[r2SCAN meta-GGA] cubic Si4GeC3 (P-43m), As atom occupying a Ge lattice site (As_Ge), 1/4 substitution: substitution energy E_sub = -1.4 eV
[rSCAN] AlB2 (P6/mmm), (11-20) surface, 9.0 Å film (remark: doubtful: it includes the strain energy of another functional's geometry): γ_surf = 2.2 J/m²
[PET-OMat-S (machine-learned potential)] trigonal MoTaCN(11-20) surface (P3m1), t_film = 7.3 Å: γ_surf = 2.2 J/m²
[r2SCAN meta-GGA] tetragonal barium hafnium sulfide (BaHfS3) (I4/mcm), neutral vacancy on the S sublattice (V_S) (6-fold site), 30-atom supercell, referenced to the pure elements: ΔEf = 3.9 eV
[DFT-LDA] rhombohedral InScO3(11-20) surface (R3c), t_film = 10.7 Å: γ_surf = 1.6 J/m²
[RPBE] AlN (F-43m), (110) surface, 10.9 Å film: valence band maximum below the vacuum level = 5.5 eV; vs measured: AlN (P63mc): ionisation energy = 9.5 eV (air-exposed epitaxial film, unchanged after sputter and anneal, synchrotron ARUPS)
[HSE06@PBE] Bi2Se3 (Pnma), (001) surface, 11.4 Å film: electron affinity (EA) = 4.1 eV
[DFT (PBE)] hexagonal Sc2SeTe2 (P-6m2) (remark: doubtful): average DOS within approximately ±0.2 eV of the Fermi level = 0.059 states/eV per atom